Computed values

At the DFT (PBE) level, tetragonal AlBa2NbO6 (P4/mmm) shows a calculated lowest direct bandgap of 0.782 eV.